| crystal | space group | case | method | remark | result |
|---|---|---|---|---|---|
| Pd(111) (clean surface) | - | N atom (bonded to 2 C and Si, and to Pd of the surface) of intact adsorbed SiMe3(NMe2), coverage 0.95 × 10¹⁴ cm⁻² | r²SCAN+rVV10 | - | bond length N-C 1.48 Å; bond length N-Si 1.82 Å; bond length N-Pd (to the surface) 2.28 Å; height above the adsorbate-free surface's top heavy atom 2.5 Å |
| clean (110) facet of rutile SnO$_{2}$ | - | band of the antisymmetric Sn-O stretch of O bonded to Hf and three Sn (the lower in wavenumber of 2 such; one mode per cell) at the reacting site after the step HfCl4 → HfCl3* + Cl*, simulation cell of 1.3 nm² | rev-vdW-DF2 | such values missed their lab check in r2SCAN+rVV10; the product may have lower forms; less sure, as it couples to atoms that were held | harmonic wavenumber 495 cm-1 |
| W(110) (clean surface) | - | C atom (bonded to O and W; one of 3 alike) of intact adsorbed W(CO)6, coverage 0.88 × 10¹⁴ cm⁻² | r²SCAN+rVV10 | partly dissociated, with a bond stretched by over 18%; at best metastable, as a reacted form is lower | bond length C-O 1.14 Å; bond length C-W 2.00 Å; height above the adsorbate-free surface's top heavy atom 3.6 Å |
| near-interface Ga vacancy in a pseudomorphic Al$_{0.25}$Ga$_{0.75}$N/GaN(0001) heterostructure | - | 1.6 Å into the GaN from interface 2, the N face, (000-1), of GaN against Al0.25Ga0.75N, at a site bonded to 4 N, Fermi level at the VBM of GaN, against α-Ga | r2SCAN | one site in one model; not checked against measurements | formation energy (charge 0) 7.47 eV; formation energy (charge -1) 8.38 eV; formation energy (charge -2) 9.71 eV; formation energy (charge -3) 11.46 eV |
| wurtzite AlN doped with Zr (6.25% of cation sites), charge-compensated by cation vacancies (2.08% of cation sites) | - | +3% biaxially strained (0001) film, disorder represented by a single Al$_{44}$Zr$_{3}$N$_{48}$ SQS, concerted polarization flip through the flat-layered hexagonal structure | r²SCAN+rVV10 | this method missed its lab check; real films switch at far lower fields | intrinsic coercive field from the path's steepest slope (forward) 17.1 MV/cm; intrinsic coercive field from the path's steepest slope (backward) 17.1 MV/cm |
| bixbyite-phase In$_{2}$O$_{3}$(111) after hydroxylation, with 3.4 OH/nm² in bridging positions | - | F atom (in F5Mo; bonded to Mo, and to In of the surface) of reacted MoF6 (split into F5MoO (with O from the slab, on In) and F (on In)), coverage 0.56 × 10¹⁴ cm⁻² | HSE06 ΔSCF on r²SCAN+rVV10 geometries | its lab check passed, but had no case like this; other products may be lower | core-level F 1s binding energy (from the vacuum level of the adsorbate-free surface, calibrated to one measured line) 689.24 eV |
| amorphous In-Ga oxide (In:Ga = 1:5) | - | O atom (neighbours Ga at 1.85 Å (which has 5 O), Ga at 1.87 Å (4 O), Ga at 1.98 Å (5 O)), defect-free, quenched sample 5, 1 eV broadening, energy scale calibrated to ZnO's measured peak | r²SCAN with a full core hole | such values missed their lab check; a learned potential made the glass | onset of the O K-edge absorption (where the cross-section reaches 0.25 Mb) 532.57 eV; centroid of the O K-edge absorption (over 528 to 548 eV) 539.05 eV; peak energy of the O K-edge absorption (1st of 2 peaks) 534.8 eV; peak energy of the O K-edge absorption (2nd of 2 peaks) 539.4 eV |
| wurtzite ZnO | P63mc | As on O's site, net spin 0 μB at charge +5 and 1 μB at charge +4, in a metastable form at charge +5 | r2SCAN | it has rearranged away from the named sites; one charge is never the lowest (negative U); the same atoms are lower as another defect; an unsure charge correction; this method missed its lab check | transition level above valence band (+5/+4) 0.03 eV; transition level below conduction band (+5/+4) 1.23 eV |
| SiH$_{4}$* → SiH$_{3}$* + H* step on a CoSi(100) slab with Co/Si termination and 3.2 Me-amd per nm² already adsorbed | - | 1.56 nm² cell, Me-amd: N,N'-dimethylacetamidinate | harmonic transition-state theory on RPBE//rev-vdW-DF2 | the layer rearranges into a lower form than its reference; the layer has a lower arrangement that the search missed | log10 of the backward rate constant in s⁻¹ (300 °C, per site at unit coverages) 7.1 |
| a Si vacancy with added H near the interface of pseudomorphic Si0.5Ge0.5 on Si(001) | - | 3.4 Å into the Si from interface 1 | r2SCAN | one site in one model; not checked against measurements | passivation reaction energy (negative if exothermic) exchanging atoms with H2 molecules (Fermi level at mid-gap of Si0.5Ge0.5) -0.64 eV |
| rhombohedral lanthanum aluminate | - | point defect Li$_{i}$, using elemental reference phases for the atomic chemical potentials | r²SCAN with HSE06 band edges | a lower state may be missing; not checked against measurements | formation energy with Fermi level in mid gap 1.35 eV; most stable charge with Fermi level in mid gap 1 e |
| Al- and Mo-codoped o-Hf$_{0.5}$Zr$_{0.5}$O$_{2}$ (Pca2₁), Al at 12.5% and Mo at 6.25% of the cation sublattice | - | stress-free, one Hf$_{13}$Zr$_{13}$Al$_{4}$Mo$_{2}$O$_{64}$ SQS, monodomain, 1 = long axis, 3 = polarization direction with fluorite as the nonpolar reference | r2SCAN | not checked against measurements | piezoelectric constant d33,f of a clamped film (along c) -7.67 pm/V |
| rearranged form of fluorinated α-Al2O3(1-102), with terminal F and bridging F, after adsorbing 4.9 HF per nm² | - | removal of one surface atom as AlF3(g), cell area 1.22 nm² | HSE06//r²SCAN+rVV10 | not checked against measurements; a rebuilt layer, which a real surface needn't reach; an upper bound | removal energy (at the easiest site found, with any ligands taken from the surface) 2.58 eV |
| monoclinic HfO2 | P21/c | F on O's site next to Lu on Hf's site, charge -1, spin 1/2, on the O site with 3 Hf at a mean 2.08 Å, about C1 symmetry, nucleus: O with 4 Hf at 2.12 to 2.29 Å, 2.13 Å from the atom with the most spin | PBEsol on HSE06 geometries | - | isotropic ¹⁷O hyperfine coupling a -1.18 MHz; axial ¹⁷O hyperfine coupling b (A∥ = a + 2b) -6.11 MHz; quadrupole coupling eQVzz/h of ¹⁷O 0.29 MHz; net spin on the atom (in its Voronoi cell) 0.078 electrons |
| non-crystalline In–Ga–Zn oxide with [In]:[Ga]:[Zn] = 3:2:1 | - | O atom (bonded to 2 In, 1 Ga and 1 Zn at 1.97 to 2.18 Å), defect-free, melt-quenched sample 5 | LAK on r²SCAN geometries | such values missed their lab check; a learned potential made the glass | quadrupole coupling C_Q of ¹⁷O -2.17 MHz |
| β-silicon nitride | - | point defect Ag$_{i}$, charge -2, spin 1/2, about Cs symmetry, nucleus: Ag with 6 N at 2.55 to 2.89 Å and 5 Si at 2.63 to 2.92 Å, part of the defect, 2.7 Å from the atom with the most spin | PBEsol on HSE06 geometries | this charge is never the stable one | net spin on the atom (in its Voronoi cell) 0.141 electrons |
| Ga-Zn-O in the amorphous phase (Ga:Zn at. ratio 1:2) | - | Zn atom (neighbours O at 1.90, 1.95 and 2.02 Å; H at 1.66 Å; nearest metal Zn at 2.81 Å; 1.66 Å from the defect) at an O vacancy holding one H (charge +1; as H on metal; the missing O was bonded to 4 Zn; nearest metals Zn at 1.7 Å, Zn at 2.0 Å, Zn at 2.2 Å, Zn at 2.7 Å and Zn at 3.2 Å) | r2SCAN | such values missed their lab check; a learned potential made the glass | quadrupole coupling C_Q of ⁶⁷Zn 19.0 MHz; field-gradient asymmetry η 0.58 |
| Si-O bond breaking by F⁻(aq) in SiO$_{2}$ modeled as a Si(OSiH$_{3}$)F$_{2}$-OSiH$_{3}$ cluster | - | associative alternative to the lowest reaction path identified, at 1 M etchant with 3 more explicit waters | DLPNO-CCSD(T)/CBS//B3LYP-D4 plus ωB97M-V/SMD solvation | this method missed its lab check | Gibbs energy barrier at 25 °C (largest rise from the reactants or any minimum reached first) 73.0 kJ/mol |
| Ta(110) (clean surface) | - | C atom (in C5H12AlO; bonded to H, O and 2 C) of reacted AlMe2(OiPr) (split into C5H12AlO (on Ta) and H (on Ta)), coverage 0.81 × 10¹⁴ cm⁻² | RPBE ΔSCF on r²SCAN+rVV10 geometries | its lab check passed, but had no case like this; other products may be lower | core-level C 1s binding energy (from the Fermi level, calibrated to one measured line) 286.64 eV |
| amorphous In-Ga-Zn oxide (In:Ga:Zn = 2:3:1) | - | O atom (bonded to 1 In, 1 Ga and 1 Zn; 2.89 Å from the defect) at an O vacancy holding two H (charge 0; as two H on metals; the missing O was bonded to 1 In and 2 Ga; nearest metals In at 1.9 Å, Ga at 2.0 Å, Ga at 2.5 Å, Ga at 3.2 Å and Ga at 3.6 Å) | LAK on r²SCAN geometries | such values missed their lab check; a learned potential made the glass; includes a lasting rearrangement of the glass | quadrupole coupling C_Q of ¹⁷O 4.88 MHz |
| amorphous SiO$_{2}$ bearing 4.1 silicon-bound CH$_{3}$ groups per square nanometer | - | C atom (in C4H8O; bonded to 2 H and 2 C; one of 2 alike) of reacted butanal (turned into C5H11O (with CH3 from the slab, on Si)), coverage 0.69 × 10¹⁴ cm⁻² | HSE06 ΔSCF on r²SCAN+rVV10 geometries | not checked against measurements; one small patch, and a learned potential made the glass; other products may be lower | core-level C 1s binding-energy shift (relative to C bonded to 2 H and 2 C in gaseous butanal, a mean over 2 such atoms) -1.61 eV |
| an extra Ag atom in hydrogenated amorphous silicon carbonitride (SiCN:H) with 21% H | - | Fermi level at mid-gap | PBEsol on r²SCAN geometries | not checked against measurements; the glass is a bond-switching model; no lower charge was tried; the guest binds to a flaw of the glass in some cells | most stable charge state -1 e |
| hydroxylated monoclinic ZrO$_{2}$($\bar{1}$11) surface (4.5 bridging OH/nm²) | - | O atom (bonded to C, and to Zr of the surface) of intact adsorbed EtCOOH, coverage 0.75 × 10¹⁴ cm⁻² | r²SCAN on r²SCAN+rVV10 geometries | at best metastable, as a reacted form is lower; a bond of the surface opens | Bader charge of O (ground state) -1.27 e; Bader charge of O (with the core hole, counting its charge) -0.73 e; adsorbate's gain of Bader electrons with the core hole (which overstates the charge transfer) 0.15 |
| cubic cuprous oxide | Pn$\bar{3}$m, #224 | interstitial germanium (Ge$_{i}$) diffusion, path: the lowest for long-range travel, charge +2 | HSE06 | not checked against measurements | migration barrier 0.46 eV |